Relaxed structures from a DFT study of these cases:
- an O vacancy with added F near the interface of Al2O3 on GaN(0001)
- an O vacancy near the interface of Al2O3 on GaN(0001)

They can include metastable forms and reference structures, such as a clean host or a free molecule. Learned potentials proposed many of the starting structures, and made any amorphous part.

A periodic cell (Al52FGa75H4N75O78, charge +1), relaxed in r2SCAN:
285
Lattice="11.4785 0 0 -0.4415 11.47 0 -0.3313 -0.3754 23.6772" pbc="T T T"
N 7.859 5.497 0.042
N 0.794 10.085 0.043
N 8.737 2.458 0.116
N 2.523 4.004 0.065
N 10.951 4.783 0.138
N 6.537 0.171 0.233
N 0.333 1.686 0.193
N 4.748 6.264 0.179
N 6.961 8.554 0.156
N 3.901 9.36 0.194
N 1.681 7.059 0.256
N 10.042 7.832 0.298
N 9.155 10.892 0.289
Ga 5.157 1.482 0.67
Ga 2.157 2.196 0.696
Ga 7.351 3.738 0.678
Ga 4.309 4.463 0.747
Ga 2.544 10.625 0.748
Ga 10.472 3.004 0.776
Ga 1.227 5.238 0.802
Ga 9.571 6.004 0.81
Ga 6.555 6.75 0.777
Ga 3.478 7.569 0.825
Ga 0.34 8.354 0.837
Ga 5.666 9.827 0.828
Ga 10.967 11.336 0.802
Ga 8.296 0.731 0.853
Ga 8.682 9.086 0.888
N 5.183 1.44 2.663
N 2.11 2.2 2.669
N 10.498 2.969 2.726
N 7.393 3.727 2.678
N 4.305 4.485 2.712
N 1.227 5.259 2.746
N 6.529 6.785 2.737
N 2.539 10.619 2.713
N 10.952 11.371 2.745
N 8.284 0.691 2.78
N 9.608 6.013 2.76
N 3.434 7.558 2.762
N 0.351 8.326 2.774
N 8.72 9.088 2.812
N 5.647 9.852 2.764
Ga 3.43 0.935 3.336
Ga 5.638 3.212 3.331
Ga 6.504 0.182 3.366
Ga 0.353 1.696 3.355
Ga 8.722 2.482 3.372
Ga 2.548 3.972 3.357
Ga 10.939 4.746 3.384
Ga 7.836 5.495 3.364
Ga 4.762 6.267 3.356
Ga 1.67 7.039 3.394
Ga 10.055 7.801 3.392
Ga 6.953 8.565 3.406
Ga 3.869 9.354 3.369
Ga 0.794 10.108 3.401
Ga 9.174 10.883 3.395
N 6.514 0.175 5.319
N 3.423 0.931 5.299
N 0.344 1.689 5.316
N 8.734 2.464 5.332
N 5.641 3.218 5.296
N 2.539 3.975 5.321
N 10.938 4.742 5.341
N 7.844 5.509 5.319
N 4.76 6.281 5.314
N 1.661 7.034 5.348
N 10.058 7.801 5.35
N 3.868 9.348 5.323
N 9.176 10.876 5.345
N 6.961 8.581 5.352
N 0.78 10.097 5.35
Ga 5.185 1.441 5.943
Ga 4.315 4.491 5.925
Ga 3.436 7.559 5.941
Ga 11.381 -0.088 5.974
Ga 8.281 0.675 5.963
Ga 2.102 2.192 5.967
Ga 10.502 2.956 5.973
Ga 7.401 3.73 5.956
Ga 1.221 5.246 5.976
Ga 9.605 6.013 5.961
Ga 6.528 6.789 5.953
Ga 0.342 8.312 5.983
Ga 8.737 9.088 5.969
Ga 5.633 9.865 5.961
Ga 2.548 10.623 5.957
N -0.09 -0.1 7.932
N 8.285 0.66 7.922
N 5.175 1.442 7.894
N 2.093 2.185 7.935
N 10.509 2.946 7.94
N 7.407 3.731 7.913
N 4.313 4.502 7.875
N 9.601 6.006 7.92
N 6.541 6.808 7.904
N 3.432 7.562 7.896
N 8.754 9.086 7.926
N 5.63 9.877 7.914
N 2.539 10.619 7.908
N 1.212 5.24 7.955
N 0.345 8.3 7.96
Ga 8.73 2.442 8.54
Ga 5.629 3.22 8.508
Ga 2.572 3.964 8.531
Ga 4.772 6.29 8.489
Ga 1.694 7.024 8.535
Ga 6.969 8.611 8.525
Ga 3.864 9.353 8.533
Ga 6.505 0.198 8.566
Ga 3.428 0.918 8.565
Ga 0.336 1.661 8.608
Ga 10.9 4.737 8.577
Ga 7.835 5.518 8.563
Ga 10.038 7.776 8.552
Ga 0.792 10.104 8.556
Ga 9.185 10.873 8.577
N 5.62 3.236 10.445
N 4.782 6.313 10.417
N 6.472 0.254 10.525
N 3.402 0.901 10.523
N 8.732 2.441 10.482
N 2.6 3.96 10.497
N 7.811 5.526 10.536
N 10.051 7.743 10.539
N 6.985 8.665 10.466
N 3.85 9.361 10.475
N 0.803 10.049 10.537
N 9.209 10.877 10.53
N 0.326 1.617 10.604
N 10.871 4.733 10.565
N 1.709 6.997 10.556
Ga 0.348 8.255 10.949
Ga 7.384 3.705 11.047
Ga 1.219 5.18 11.012
Ga 2.112 2.18 11.138
Ga 10.464 2.91 11.136
Ga 4.376 4.549 11.064
Ga 6.509 6.865 11.086
Ga 3.503 7.582 11.094
Ga 8.762 9.113 11.112
Ga 5.621 9.925 11.078
Ga 8.27 0.664 11.191
Ga 5.118 1.517 11.189
Ga 2.547 10.597 11.201
Ga 9.532 5.999 11.286
Ga -0.527 11.264 11.298
H 8.325 0.591 12.725
O 1.126 4.891 12.849
O 7.306 3.325 12.867
O 4.819 4.786 12.903
O 6.59 7.394 12.852
O 3.89 7.514 12.899
O 9.1 8.953 12.946
O 5.3 10.028 12.888
O 4.667 1.986 12.986
O 1.843 2.297 12.976
O 10.404 2.941 13.087
O -0.272 10.654 13.097
O 2.528 10.773 13.078
O 9.079 6.15 13.152
F 0.384 7.596 13.178
Al 0.573 3.395 13.747
Al 8.143 7.668 13.693
Al 5.618 3.322 13.758
Al 5.298 8.423 13.82
Al 8.724 2.907 13.895
Al 4.101 6.068 13.907
Al 0.934 6.168 14.013
Al 4.117 10.924 13.988
Al 10.43 9.33 14.205
Al 1.121 11.076 14.306
Al 3 2.307 14.362
O 8.656 1.35 14.779
O 2.513 6.125 14.769
O -0.264 5.224 14.897
Al 9.385 5.751 14.938
O 6.963 8.652 14.861
O 5.563 0.505 15.008
O 4.157 3.583 14.984
O 4.27 9.447 14.998
O 5.096 6.875 15.079
O 9.653 7.687 15.105
O 0.442 0.725 15.212
O 3.119 0.653 15.152
O 6.672 2.999 15.226
O 8.964 4.051 15.163
O 0.632 9.515 15.186
O 1.474 3.049 15.266
O 9.375 10.332 15.285
Al 10.157 0.579 15.415
Al 7.032 1.205 15.617
O 7.554 5.989 15.657
Al 7.9 9.681 15.983
Al 6.499 7.342 16.144
Al 7.459 4.259 16.276
Al 4.522 0.855 16.513
Al 2.509 6.529 16.494
Al 0.713 2.039 16.624
O 7.21 11.125 16.601
Al 4.326 3.956 16.715
Al -0.098 5.192 16.695
Al 4.104 9.203 16.691
O 10.372 1.619 16.803
O 0.778 6.715 16.774
O 2.657 8.238 16.812
Al 0.936 8.897 16.853
O 9.758 5.872 16.955
Al 9.571 7.645 17.054
O 7.934 8.301 17.1
O 6.15 1.495 17.226
O 3.8 2.363 17.274
O 5.909 4.543 17.349
O 3.199 5.207 17.413
O 5.339 8.075 17.369
O 10.716 8.928 17.436
O 0.222 3.677 17.484
O 4.012 10.787 17.489
O 8.511 3.866 17.757
Al 9.505 2.477 18.037
Al 7.111 0.403 18.116
O 1.534 1.4 18.116
O 1.524 9.8 18.429
Al 9.053 5.389 18.71
O 8.499 1.194 18.753
Al 3.302 2.312 18.976
O 9.665 7.226 19.011
Al 5.072 7.688 19.082
Al 10.28 9.35 19.12
Al 1.552 -0.048 19.164
Al 5.885 4.642 19.187
O 5.912 10.82 19.294
O -0.623 11.059 19.288
Al 0.335 3.504 19.362
O 2.164 3.674 19.401
O 10.719 4.989 19.398
Al 2.925 5.33 19.388
O 4.642 6.017 19.405
O 1.65 6.646 19.421
O 3.741 8.823 19.428
O 8.689 10.148 19.371
Al 4.104 10.658 19.397
O 10.566 2.247 19.456
O 3.393 0.59 19.601
Al 1.932 8.452 19.646
Al 9.879 0.535 19.688
O 4.821 3.264 19.661
O 7.525 5.211 19.705
Al -0.22 6.683 19.836
O 6.501 8.111 19.946
Al 7.123 9.701 19.882
O 0.097 8.508 20.082
O 1.583 -0.302 21.124
O 6.736 2.084 21.337
O 0.523 3.643 21.3
O 3.037 5.162 21.307
O 3.973 10.617 21.34
O 9.34 0.65 21.415
O 3.406 2.283 21.546
O 5.797 4.773 21.534
O 2.032 8.631 21.47
Al 5.241 2.937 21.553
O 8.96 3.862 21.578
O 10.764 6.312 21.559
O 7.248 9.767 21.65
Al 3.154 0.454 21.681
Al 7.593 5.135 21.656
O 8.013 6.923 21.73
O 4.828 7.642 21.742
O 10.027 9.268 21.75
Al 2.231 3.648 21.843
Al 0.476 9.587 21.776
Al 8.345 2.141 21.91
Al 10.602 4.515 21.942
Al 6.629 8.077 21.897
Al 4.476 5.898 21.999
Al 3.655 8.996 22.019
Al 8.771 10.49 22.148
Al 9.618 7.531 22.151
H -0.024 1.289 22.849
H 6.243 -0.236 22.889
H 1.352 6.712 22.913
N 5.26 2.862 23.648
N 3.087 0.509 23.652

A periodic cell (Al52FGa75H4N75O78, charge +1), relaxed in r2SCAN:
285
Lattice="11.4785 0 0 -0.4415 11.47 0 -0.3313 -0.3754 23.6772" pbc="T T T"
N 7.857 5.499 0.039
N 0.793 10.088 0.04
N 8.732 2.458 0.113
N 2.523 4 0.071
N 10.947 4.786 0.13
N 6.534 0.171 0.234
N 0.332 1.687 0.193
N 4.75 6.264 0.173
N 6.96 8.556 0.155
N 3.9 9.36 0.195
N 1.68 7.059 0.253
N 10.041 7.835 0.293
N 9.154 10.893 0.289
Ga 5.156 1.484 0.673
Ga 2.156 2.193 0.698
Ga 7.349 3.74 0.677
Ga 4.31 4.463 0.744
Ga 2.542 10.626 0.749
Ga 10.468 3.007 0.769
Ga 1.224 5.237 0.797
Ga 9.57 6.006 0.803
Ga 6.555 6.751 0.776
Ga 3.478 7.567 0.82
Ga 0.339 8.355 0.833
Ga 5.665 9.828 0.83
Ga 10.965 11.337 0.802
Ga 8.293 0.732 0.853
Ga 8.68 9.087 0.887
N 5.179 1.438 2.667
N 2.106 2.197 2.671
N 10.492 2.967 2.721
N 7.389 3.726 2.679
N 4.302 4.484 2.711
N 1.221 5.258 2.743
N 6.525 6.785 2.736
N 2.534 10.618 2.714
N 10.946 11.371 2.745
N 8.277 0.69 2.781
N 9.602 6.013 2.754
N 3.43 7.558 2.759
N 0.346 8.327 2.771
N 8.713 9.089 2.811
N 5.641 9.852 2.766
Ga 3.426 0.934 3.34
Ga 5.634 3.21 3.333
Ga 6.498 0.181 3.371
Ga 0.347 1.696 3.353
Ga 8.716 2.481 3.372
Ga 2.545 3.97 3.353
Ga 10.932 4.744 3.376
Ga 7.831 5.494 3.361
Ga 4.757 6.266 3.353
Ga 1.665 7.038 3.387
Ga 10.048 7.8 3.385
Ga 6.946 8.566 3.407
Ga 3.863 9.353 3.369
Ga 0.789 10.109 3.4
Ga 9.168 10.883 3.395
N 6.504 0.171 5.326
N 3.416 0.928 5.305
N 0.337 1.689 5.314
N 8.725 2.459 5.334
N 5.635 3.212 5.3
N 2.535 3.97 5.316
N 10.926 4.737 5.332
N 7.834 5.505 5.318
N 4.752 6.278 5.311
N 1.651 7.033 5.342
N 10.044 7.799 5.342
N 3.858 9.348 5.325
N 0.773 10.102 5.349
N 9.166 10.876 5.347
N 6.949 8.581 5.354
Ga 4.309 4.489 5.922
Ga 3.427 7.557 5.933
Ga 11.371 -0.086 5.974
Ga 8.27 0.672 5.97
Ga 5.176 1.438 5.953
Ga 2.094 2.189 5.969
Ga 10.494 2.952 5.971
Ga 7.394 3.727 5.959
Ga 1.211 5.239 5.96
Ga 9.596 6.01 5.954
Ga 6.521 6.786 5.951
Ga 0.327 8.315 5.967
Ga 8.725 9.087 5.965
Ga 5.621 9.863 5.97
Ga 2.54 10.622 5.965
N -0.105 -0.095 7.932
N 8.265 0.654 7.933
N 5.162 1.436 7.907
N 2.085 2.183 7.938
N 10.5 2.937 7.936
N 7.401 3.725 7.918
N 4.311 4.499 7.874
N 1.197 5.227 7.931
N 9.587 6.001 7.913
N 6.532 6.805 7.904
N 3.418 7.557 7.888
N 0.32 8.309 7.936
N 8.735 9.085 7.922
N 5.609 9.871 7.93
N 2.531 10.619 7.923
Ga 8.727 2.434 8.549
Ga 5.623 3.213 8.512
Ga 2.566 3.965 8.523
Ga 4.762 6.289 8.482
Ga 1.661 7.021 8.485
Ga 10.019 7.774 8.539
Ga 6.956 8.607 8.528
Ga 3.844 9.339 8.546
Ga 0.774 10.107 8.548
Ga 6.487 0.192 8.586
Ga 3.413 0.922 8.588
Ga 0.33 1.662 8.618
Ga 10.887 4.728 8.564
Ga 7.824 5.513 8.565
Ga 9.172 10.869 8.578
N 5.62 3.224 10.449
N 4.774 6.32 10.417
N 8.737 2.428 10.491
N 2.604 3.975 10.484
N 10.858 4.722 10.547
N 7.797 5.521 10.541
N 1.647 6.996 10.464
N 10.024 7.74 10.523
N 6.969 8.658 10.47
N 3.816 9.32 10.509
N 0.782 10.057 10.526
N 9.194 10.868 10.53
N 6.444 0.236 10.559
N 3.38 0.911 10.559
N 0.327 1.617 10.616
Ga 0.316 8.266 10.912
Ga 7.389 3.694 11.045
Ga 1.198 5.18 10.968
Ga 3.427 7.515 11.042
Ga 4.383 4.552 11.065
Ga 6.499 6.862 11.095
Ga 8.746 9.105 11.117
Ga 5.596 9.896 11.091
Ga 8.259 0.654 11.198
Ga 5.097 1.524 11.213
Ga 2.092 2.217 11.184
Ga 10.475 2.91 11.164
Ga 2.521 10.593 11.2
Ga 9.531 5.992 11.276
Ga -0.544 11.27 11.296
H 8.332 0.558 12.732
O 4.992 4.809 12.848
O 1.167 5.128 12.822
O 7.349 3.265 12.861
O 3.304 7.064 12.875
O 6.54 7.433 12.861
O 9.078 8.925 12.949
O 5.217 9.947 12.901
O 4.644 2.048 13.031
O 1.839 2.535 12.99
F 0.503 7.83 13.04
O 10.447 3.031 13.087
O 9.06 6.132 13.129
O -0.303 10.672 13.101
O 2.494 10.765 13.083
Al 1.684 6.628 13.534
Al 5.697 3.341 13.721
Al 8.14 7.623 13.714
Al 8.797 2.899 13.863
Al 0.557 3.736 13.876
Al 5.404 8.467 13.949
Al 4.069 10.921 14.016
Al 4.14 5.793 14.083
Al 10.422 9.31 14.194
Al 1.093 11.077 14.295
Al 2.987 2.401 14.354
O 8.677 1.36 14.774
O 4.143 3.89 14.936
O -0.262 5.07 14.899
Al 9.477 5.707 14.886
O 2.527 6.061 14.947
O 6.989 8.675 14.894
O 5.609 0.45 14.992
O 5.115 6.926 15
O 4.222 9.42 15.013
O 3.175 0.704 15.109
O 8.898 4.046 15.132
O 9.679 7.67 15.086
O 0.471 0.727 15.227
O 0.642 9.51 15.18
O 6.594 2.995 15.255
O 1.526 3.078 15.316
O 9.393 10.33 15.277
Al 10.18 0.578 15.41
Al 7.051 1.204 15.61
O 7.535 6.002 15.607
Al 7.947 9.681 16.024
Al 6.517 7.332 16.17
Al 7.456 4.274 16.254
Al 4.55 0.85 16.488
Al 0.73 2.05 16.619
Al 2.39 6.497 16.622
O 7.254 11.132 16.615
Al 4.337 4.021 16.726
Al -0.112 5.149 16.652
Al 4.062 9.174 16.717
O 10.389 1.603 16.807
O 2.605 8.219 16.839
O 9.73 5.834 16.927
O 0.687 6.687 16.937
Al 0.912 8.933 16.867
Al 9.606 7.609 17.046
O 7.955 8.273 17.105
O 6.155 1.473 17.221
O 3.829 2.397 17.195
O 5.918 4.602 17.352
O 5.322 8.046 17.362
O 10.689 8.96 17.419
O 0.194 3.657 17.509
O 3.199 5.211 17.495
O 4.002 10.782 17.472
O 8.5 3.848 17.746
Al 9.533 2.484 18.032
Al 7.135 0.409 18.121
O 1.584 1.404 18.099
O 1.52 9.815 18.432
Al 9.056 5.374 18.692
O 8.511 1.21 18.761
Al 3.277 2.306 18.9
O 9.683 7.211 18.982
Al 5.072 7.687 19.091
Al 10.28 9.358 19.112
Al 1.559 -0.037 19.169
Al 5.89 4.65 19.198
O 5.915 10.822 19.284
O -0.617 11.068 19.285
Al 0.332 3.509 19.378
O 2.16 3.656 19.414
O 10.702 4.973 19.428
Al 2.94 5.31 19.425
O 4.654 6.024 19.449
O 3.743 8.832 19.407
O 8.69 10.153 19.369
Al 4.108 10.668 19.388
O 10.582 2.237 19.465
O 1.676 6.639 19.463
O 3.408 0.605 19.589
O 4.804 3.272 19.632
Al 1.935 8.451 19.645
Al 9.885 0.542 19.692
O 7.534 5.211 19.703
Al -0.209 6.675 19.815
O 6.505 8.118 19.942
Al 7.125 9.709 19.885
O 0.098 8.507 20.064
O 1.591 -0.29 21.119
O 6.73 2.078 21.326
O 0.526 3.641 21.312
O 3.047 5.142 21.324
O 3.977 10.62 21.333
O 9.339 0.651 21.417
Al 5.235 2.931 21.541
O 5.804 4.763 21.526
O 2.034 8.647 21.465
O 3.423 2.28 21.567
O 8.957 3.86 21.58
O 10.771 6.322 21.553
Al 3.164 0.46 21.682
Al 7.599 5.135 21.651
O 8.016 6.927 21.726
O 4.829 7.649 21.74
O 10.032 9.274 21.743
O 7.249 9.771 21.651
Al 2.235 3.633 21.849
Al 0.478 9.597 21.772
Al 8.338 2.141 21.906
Al 10.6 4.523 21.928
Al 6.632 8.081 21.897
Al 4.486 5.898 21.991
Al 3.656 9.002 22.021
Al 9.624 7.534 22.145
Al 8.774 10.493 22.149
H -0.024 1.291 22.849
H 6.24 -0.235 22.89
H 1.348 6.71 22.91
N 5.262 2.862 23.65
N 3.088 0.506 23.654

A periodic cell (Al52FGa75H4N75O78, net moment 1 μB), relaxed in r2SCAN:
285
Lattice="11.4785 0 0 -0.4415 11.47 0 -0.3313 -0.3754 23.6772" pbc="T T T"
N 7.864 5.493 0.037
N 0.794 10.084 0.023
N 8.75 2.452 0.109
N 2.536 3.998 0.079
N 10.957 4.786 0.096
N 4.752 6.26 0.146
N 6.964 8.55 0.139
N 6.545 0.173 0.214
N 0.344 1.684 0.17
N 1.692 7.062 0.235
N 3.908 9.364 0.18
N 10.046 7.829 0.296
N 9.151 10.878 0.287
Ga 5.163 1.475 0.667
Ga 2.165 2.188 0.689
Ga 10.488 3.012 0.747
Ga 7.365 3.732 0.668
Ga 4.316 4.473 0.743
Ga 2.546 10.623 0.732
Ga 8.304 0.731 0.842
Ga 1.227 5.243 0.775
Ga 9.588 5.997 0.79
Ga 6.555 6.749 0.758
Ga 3.49 7.57 0.801
Ga 0.349 8.356 0.819
Ga 5.675 9.83 0.807
Ga 10.969 11.337 0.776
Ga 8.684 9.076 0.883
N 5.2 1.454 2.651
N 2.13 2.212 2.654
N 10.521 2.983 2.699
N 7.409 3.739 2.66
N 4.325 4.502 2.699
N 1.246 5.275 2.719
N 9.628 6.024 2.737
N 6.543 6.799 2.714
N 3.457 7.575 2.736
N 5.664 9.871 2.742
N 2.557 10.636 2.693
N 10.969 11.389 2.717
N 8.299 0.704 2.764
N 0.373 8.344 2.752
N 8.736 9.102 2.8
Ga 3.448 0.951 3.329
Ga 0.373 1.711 3.336
Ga 8.745 2.498 3.346
Ga 5.654 3.228 3.321
Ga 2.567 3.988 3.337
Ga 7.854 5.512 3.338
Ga 4.779 6.285 3.343
Ga 6.522 0.198 3.357
Ga 10.962 4.76 3.361
Ga 1.694 7.056 3.367
Ga 10.077 7.815 3.365
Ga 6.966 8.582 3.385
Ga 3.887 9.371 3.35
Ga 0.813 10.13 3.38
Ga 9.196 10.901 3.373
N 6.54 0.205 5.306
N 3.45 0.968 5.286
N 0.381 1.721 5.292
N 8.764 2.493 5.298
N 5.664 3.248 5.279
N 2.571 4.005 5.292
N 10.973 4.769 5.31
N 7.87 5.54 5.286
N 4.786 6.31 5.294
N 1.7 7.066 5.311
N 10.091 7.835 5.313
N 6.986 8.612 5.322
N 3.895 9.383 5.299
N 0.815 10.14 5.322
N 9.212 10.914 5.316
Ga 8.314 0.708 5.94
Ga 5.209 1.474 5.939
Ga 10.534 2.983 5.944
Ga 7.43 3.759 5.921
Ga 4.338 4.525 5.917
Ga 1.26 5.283 5.948
Ga 9.638 6.045 5.92
Ga 6.557 6.821 5.927
Ga 3.468 7.595 5.928
Ga 0.382 8.35 5.942
Ga 8.766 9.126 5.927
Ga 5.66 9.892 5.947
Ga 2.58 10.661 5.949
Ga -0.062 -0.05 5.963
Ga 2.133 2.233 5.963
N -0.042 -0.04 7.918
N 8.325 0.707 7.892
N 5.205 1.488 7.887
N 2.133 2.253 7.929
N 10.547 2.977 7.898
N 7.443 3.768 7.864
N 4.34 4.551 7.865
N 1.265 5.294 7.906
N 9.646 6.053 7.864
N 6.581 6.852 7.869
N 3.482 7.617 7.873
N 0.405 8.361 7.888
N 8.791 9.147 7.867
N 5.671 9.91 7.896
N 2.589 10.68 7.894
Ga 6.546 0.236 8.53
Ga 8.767 2.493 8.511
Ga 5.668 3.275 8.487
Ga 10.961 4.774 8.498
Ga 7.877 5.553 8.499
Ga 4.813 6.339 8.48
Ga 1.731 7.086 8.518
Ga 10.103 7.849 8.47
Ga 7.027 8.65 8.497
Ga 3.9 9.404 8.533
Ga 0.841 10.146 8.545
Ga 9.23 10.921 8.545
Ga 3.45 0.982 8.584
Ga 0.387 1.724 8.611
Ga 2.6 4.032 8.56
N 8.765 2.5 10.449
N 5.67 3.305 10.406
N 10.941 4.768 10.444
N 4.858 6.365 10.403
N 10.108 7.839 10.393
N 7.064 8.704 10.44
N 6.533 0.279 10.475
N 3.422 1.006 10.549
N 2.622 4.061 10.548
N 7.867 5.554 10.459
N 1.782 7.069 10.479
N 3.898 9.431 10.484
N 0.867 10.138 10.49
N 9.268 10.937 10.505
N 0.389 1.727 10.621
Ga 7.422 3.76 11.046
Ga 1.238 5.312 11.037
Ga 9.623 6.076 11.008
Ga 6.6 6.899 11.045
Ga 5.695 9.951 11.03
Ga 8.32 0.717 11.137
Ga 5.201 1.563 11.136
Ga 10.488 2.996 11.121
Ga 4.427 4.608 11.076
Ga 3.55 7.625 11.085
Ga 0.414 8.33 11.111
Ga 8.862 9.153 11.077
Ga -0.005 -0.108 11.213
Ga 2.155 2.308 11.249
Ga 2.584 10.685 11.208
H 8.362 0.689 12.67
O 0.744 5.234 12.837
O 6.853 7.321 12.825
O 4.918 1.913 12.899
O 7.325 3.463 12.886
O 4.775 4.759 12.925
O 9.503 6.305 12.895
O 4.049 7.505 12.855
O 5.498 9.945 12.864
O 9.291 9.028 12.95
O -0.124 10.918 13.047
O 1.801 2.673 13.12
O 10.325 3.038 13.065
O 2.643 10.914 13.127
Al 5.575 3.302 13.744
Al -0.357 6.358 13.655
Al 8.383 7.679 13.665
Al 0.387 3.719 13.814
Al 5.477 8.303 13.786
Al 8.674 2.865 13.875
Al 4.063 6.076 13.934
Al 4.276 10.767 13.88
F 0.158 7.975 14.011
Al 10.686 9.597 14.057
Al 1.647 -0.062 14.326
O 8.559 1.272 14.719
Al 2.691 2.632 14.675
O 2.598 5.949 14.801
O 10.92 5.079 14.878
O 7.097 8.581 14.851
O 4.358 9.333 14.936
O 5.395 0.425 15.026
O 5.263 6.833 14.973
O 0.285 0.992 15.08
O 4.113 3.584 15.065
O 9.475 7.285 15.148
O 6.547 2.888 15.23
O 2.866 0.973 15.302
O 8.816 3.836 15.308
O 0.732 9.971 15.303
O 9.474 10.264 15.25
Al 10.059 0.556 15.375
Al 9.144 5.524 15.416
O 1.189 3.353 15.499
Al 6.921 1.102 15.563
O 7.439 5.765 15.99
Al 7.995 9.612 15.986
Al 6.542 7.291 16.152
Al 2.37 6.44 16.415
Al 4.388 0.863 16.506
Al 7.285 4.004 16.456
O 7.211 11.051 16.539
Al -0.006 4.85 16.579
Al 4.046 9.109 16.611
Al 0.524 1.926 16.683
O 2.515 8.208 16.741
Al 4.254 3.967 16.794
O 10.242 1.338 16.909
O 0.741 6.326 16.936
Al 0.999 9.211 16.867
O 9.79 5.679 17.103
Al 9.659 7.496 17.117
O 8.023 8.239 17.112
O 6.091 1.394 17.201
O 5.308 8.009 17.33
O 3.756 2.369 17.375
O 10.802 8.831 17.394
O 3.898 10.719 17.407
O 5.826 4.384 17.497
O 3.191 5.234 17.486
O -0.144 3.441 17.62
O 8.43 3.713 17.882
Al 7.105 0.332 18.067
O 1.404 1.301 18.086
Al 9.539 2.394 18.101
O 1.552 9.843 18.493
O 8.444 1.118 18.8
Al 9.046 5.244 18.764
O 9.716 7.195 19.019
Al 3.372 2.327 19.1
Al 5.049 7.64 19.051
Al 10.261 9.25 19.1
Al 1.493 -0.042 19.216
O 5.856 10.733 19.209
Al 5.867 4.615 19.302
O 8.657 10.059 19.332
Al 4.036 10.609 19.313
O -0.66 10.956 19.321
O 2.112 3.628 19.378
Al 2.879 5.309 19.366
O 3.714 8.766 19.387
Al 0.281 3.381 19.46
O 4.623 5.986 19.478
O 1.637 6.618 19.492
O 3.365 0.578 19.588
O 10.522 2.113 19.587
O 10.665 4.884 19.596
Al 9.822 0.418 19.699
O 7.521 5.199 19.745
Al 1.915 8.418 19.653
O 4.833 3.222 19.763
Al -0.199 6.63 19.844
Al 7.081 9.654 19.848
O 6.478 8.057 19.924
O 0.099 8.484 20.086
O 1.556 -0.291 21.138
O 3.02 5.112 21.306
O 3.955 10.594 21.296
O 9.294 0.58 21.428
O 6.727 2.036 21.377
O 0.527 3.552 21.351
O 3.381 2.251 21.536
O 5.804 4.755 21.536
O 2.027 8.637 21.469
Al 5.25 2.905 21.611
O 8.942 3.835 21.591
O 10.795 6.325 21.588
O 7.214 9.739 21.618
Al 3.15 0.425 21.671
Al 7.6 5.121 21.681
O 8.02 6.913 21.729
O 4.818 7.635 21.739
O 10.007 9.247 21.744
Al 0.456 9.577 21.755
Al 8.35 2.104 21.899
Al 2.228 3.617 21.874
Al 10.597 4.509 21.872
Al 6.619 8.05 21.88
Al 4.462 5.885 21.954
Al 3.653 8.99 22.006
Al 9.624 7.518 22.152
Al 8.736 10.443 22.153
H -0.003 1.293 22.826
H 6.251 -0.222 22.87
H 1.355 6.718 22.893
N 3.098 0.502 23.641
N 5.26 2.859 23.649
